Computed values

When ThCo2Si2 (space group I4/mmm) is calculated with DFT-r2SCAN, the field gradient Vzz (Th) is -13.1 ×10²¹ V/m², the field gradient's asymmetry (Th) is 0.00, the quadrupole coupling size (Th) is 984 MHz, the highest NQR line (Th) is 295 MHz, the field gradient Vzz (Co) is -2.91 ×10²¹ V/m² and the field gradient's asymmetry (Co) is 0.00.

We ran DFT-r2SCAN on Zn$_2$Pd$_3$Sr (space group No. 191) and found that its quadrupole coupling size (Pd) is 175 MHz, its highest NQR line (Pd) is 51.9 MHz, its field gradient Vzz (Zn) is -7.24 ×10²¹ V/m², its field gradient's asymmetry (Zn) is 0.00, its quadrupole coupling size (Zn) is 21.4 MHz and its highest NQR line (Zn) is 6.41 MHz.

When GaO (space group P41212) is calculated with DFT-r2SCAN, the hydrostatic bulk modulus is 98.1 GPa.

We ran r2SCAN+rVV10 on K2TcBr2Cl4 (space group C2/m) and found that its formation energy is -1.56 eV per atom.